Computed values

Compound	System	Theory	Remark	+2/+1 transition energy with respect to the valence-band top of monoclinic ZrO$_2$ [eV]	+1/0 transition energy with respect to the valence-band top of monoclinic ZrO$_2$ [eV]
O vacancy near the interface of monoclinic ZrO$_2$ with its (001) face on amorphous SiO$_2$	interface 2 + 2.6 Å into m-ZrO$_2$, 4 zirconium neighbours	TASK	one site in one model; the same calculation in HSE06 missed its lab check	3.67	3.76